Computed values

According to PBEsol+DMFT at 600 K, paramagnetic, MgTi5N6 [C2/m] has a m*/m_DFT from DMFT of 1.18, a Sommerfeld coefficient γ per formula unit from DMFT of 12.2 mJ/(mol K²), a DMFT local moment μ_loc (instantaneous) of 1.41 μB, a long-time μ_loc (DMFT) of 0.10 μB and a DMFT bandgap Eg in the PM phase of 0.0 eV.
At the r²SCAN+DMFT at 600 K, paramagnetic level, KSbO3-type Bi3Ir3O11 shows a m*/m_DFT from DMFT of 1.39, a maximum instantaneous local moment along a single axis (DMFT) of 1.39 μB, a largest long-time local moment (z component, paramagnetic DMFT) of 0.31 μB and a DMFT bandgap Eg in the PM phase of 0.0 eV.